Calculated properties

Nb₃V₂C₂N₃ [P3m1], Nb-site Ta (site 1 of 3), 1-in-12 replacement by r²SCAN → lattice constant a 2.917 Å, lattice constant c 13.87 Å, mean distance from the doped site to its 6 nearest neighbours 2.217 Å, change in volume per atom -0.006 %
V₂Nb₃Ta₂C₇ [R3m] by r²SCAN → density of states within about 0.4 eV of the Fermi level 0.407 states/eV per atom
Au₅CuNi₃ [Fmm2] by PBEsol → mean distance from Ni to its 12 nearest neighbours 2.705 Å
Pt₂NiCu₃, (001)-oriented film, approximately 11 Å thick, indexed in the ordered unit cell, with Ru on the outermost Cu sites by r²SCAN → density of states within about 0.2 eV of the Fermi level 0.746 states/eV per atom, spin polarisation near the Fermi level -35.17 %, largest spin moment on one atom 2.094 μB
ScAlInTe₄ [Imma] by PET-MAD-S 1.6 (machine-learned potential) → bulk modulus 47 GPa
CoAgCu [C2/m], (110)-oriented surface, slab thickness = 10.1 Å by HSE06 → density of states within about 0.2 eV of the Fermi level 0.240 states/eV per atom, spin polarisation near the Fermi level -11.13 %
Cu3AlS4 [I-42m], neutral Cu vacancy (site 2 of 2), 40-atom cell by vdW-DF3-opt2 → density of states within about 0.4 eV of the Fermi level 0.649 states/eV per atom
Zr₂FePtSb₂ [I4̄2d], Fe-site Mn, 1-in-4 replacement by r²SCAN+rVV10 (remark: doubtful) → substitution energy 0.49 eV
Co₅Al₃Ga₃ [Imm2] by r²SCAN → density of states within about 0.4 eV of the Fermi level 0.431 states/eV per atom
TaIr₂Ga [P4/mmm], neutral Ta monovacancy, 32-atom host supercell by r²SCAN → mean outward shift of the defect site's first shell of neighbours -0.074 Å, largest shift of a host atom 0.275 Å
PtIn₂ [Fm3̄m], Pt-site Co, 1-in-8 replacement by TM (remark: doubtful: it includes the strain energy of another functional's geometry) → substitution energy 1.69 eV
Co2Cu5 [Immm], (100) surface, 3.7 Å film by PBEsol → surface energy 2.15 J/m²
Mg₂ScZn [I4/mmm] by PBEsol → bulk modulus 55 GPa
Sn₂CN₂O [Pccn], O-site Br, 1-in-8 replacement by LDA → calculated widest gap near the Fermi level 0.685 eV, calculated gap between filled and empty levels 0.062 eV
CsAlCl₄ [Pnma], (100)-oriented surface, slab thickness = 17.5 Å by r²SCAN → calculated smallest direct gap 6.129 eV
Ba₂SrBi₂ [P3̄m1] by r²SCAN → energy of formation -1.10 eV per atom